Compound; Space group; System; Theory; Seebeck coefficient calculated with AMSET at 300 K and a hole concentration of 10¹⁹ cm⁻³ [uV/K]; Maximum p-type power factor at 300 K from AMSET [μW/(cm K²)]; AMSET best-axis power factor S²σ at optimal hole doping at 300 K [μW/(cm K²)]; p-type power factor anisotropy at 300 K (AMSET, best-axis peak over worst-axis value at the same doping); p-type zT_max at 300 K for an assumed κ_lat
tin(II) sulfide; P2₁3; temperature: 300, bands: hse06, carriers: holes, doping: 19; AMSET without the carriers' screening of phonons (r2SCAN's bands fitted to HSE06's, with spin-orbit coupling); 352; 11.8; 11.8; 1.0; 0.29